Calculated properties

Al3Co4Fe in P4/mmm, (104) surface
functional: r2SCAN
surface energy γ: 2.40 J/m^2